Calculated properties

Compound & System & Functional & Remark & Quadrupole coupling eQVzz/h of ¹⁷O [MHz] & Net spin on the atom (in its Voronoi cell) [electrons] \\
\hline
monoclinic hafnium(IV) oxide & Nb_{Hf}-C_{O} complex, charge 0, spin 1/2, on the O site with 4 Hf at a mean 2.20 Å, about C1 symmetry, nucleus: O with 1 Nb at 2.03 Å and 2 Hf at 2.08 to 2.13 Å, 2.73 Å from the atom with the most spin & r2SCAN on HSE06 geometries & this charge is never the stable one & -1.57 & 0.017 \\